Simulation summary

Ru2Al3 (I4/mmm), Mg in solid solution, chemical-potential range limited by precipitation of the pure elements or by vacancies forming spontaneously, without other compounds as competing phases | optB86b-vdW on r²SCAN geometries (remark: the same calculation in r2SCAN missed its lab check; this route is in doubt) | equilibrium activation energy Q for diffusion via Ru vacancies in the Ru-rich limit, measured from its lowest-energy site: 6.84 eV | equilibrium activation energy Q for diffusion via Al vacancies in the Ru-rich limit, measured from its lowest-energy site: 2.73 eV | equilibrium activation energy Q for diffusion via Ru vacancies in the Al-rich limit, measured from its lowest-energy site: 3.42 eV | equilibrium activation energy Q for diffusion via Al vacancies in the Al-rich limit, measured from its lowest-energy site: 4.88 eV